{"formula": "Ba3SiO5", "sg": "I4/mcm", "case": "Te substituting for Si, 1 in 4", "xc": "GGA-PBEsol", "substitution energy [eV]": 6.93}